Calculated properties

| crystal | space group | functional | result |
|---|---|---|---|
| orthorhombic Ba2BiF8 | Imm2, orthorhombic | r2SCAN | elastic constant C44 26.1 GPa; elastic constant C55 27.6 GPa; elastic constant C66 44.1 GPa |
| TbRuB2 | Pnma | r2SCAN | elastic constant C11 325 GPa; elastic constant C12 90.3 GPa; elastic constant C13 128 GPa; elastic constant C22 376 GPa; elastic constant C23 136 GPa; elastic constant C33 329 GPa |